rVV10 predicts that Bi_Pt in titanium platinum telluride TiPtTe₄ (P3̄m1) (1 out of 4) has a substitution energy E_sub of 1.87 eV. PBEsol+D3 gives S_P in Zn₂Si₂PAs₃ (C2) (1 out of 4) (remark: doubtful: it includes the strain energy of another functional's geometry) a substitution energy E_sub of 0.41 eV. PBEsol gives Cd_Al in aluminum carbide Al₂C (P3̄m1) (1 out of 18) a substitution energy E_sub of 2.06 eV. PBEsol gives Zn_Cu in copper tin telluride Cu₂SnTe₃ (Cm) (1 out of 10) a substitution energy E_sub of -0.16 eV. AM05 predicts that In_Ti in silver manganese titanium sulfide AgMnTiS₄ (Imma) (1 out of 4) (remark: doubtful: it includes the strain energy of another functional's geometry) has a substitution energy E_sub of 2.50 eV. PBEsol gives Zn_Cd (4-fold site) in Cd₂OS (Pnma) (1 out of 16) a substitution energy E_sub of -0.67 eV. PET-OMAD-S (machine-learned potential) gives Si_Sb (next to 3 Al and 1 Ga) in Ga₆AlAs₅Sb₂ (P1) (1 out of 6) a substitution energy E_sub of 0.62 eV. rVV10 predicts that I_S (site 2 of 4) in In₇GaSe₄S₄ (P3m1) (1 out of 12) has a substitution energy E_sub of 1.06 eV.